Simulation summary

With GGA-PBEsol, we obtain for the band of the skeletal bend at N bonded to two C, Ge and Hf (mixed with the Ge-N stretch of N bonded to two C, Ge and Hf; skeletal bend at Hf bonded to two Ge and three N; one mode per cell) at the reacting site after the step Hf(NMe2)4 → Hf(NMe2)3* + NMe2* on unpassivated Ge(100) reconstructed into asymmetric dimers with p(2×2) periodicity (cell area 1.3 nm²) (remark: another conformer than in r2SCAN+rVV10; the product may have lower forms) a harmonic vibrational frequency of 446 cm^-1.